First-principles data

DFT-PBEsol predicts that a W3Ag(1 1 1) slab in Pm-3m (4.6 Å film) has an avg. NN distance rNN of 2.615 Å, a slab thickness d between the centres of the outermost atoms of 2.924 Å and a shortest interatomic distance of 2.537 Å.

PET-MAD-S 1.6 (machine-learned potential) gives ordered InSb0.75As0.25 in P-43m a frequency of the highest optical mode at Γ in the computed cell of 192.4 1/cm and a formation energy referenced to the F-43m phases of InAs and InSb of 17.59 meV atom⁻¹.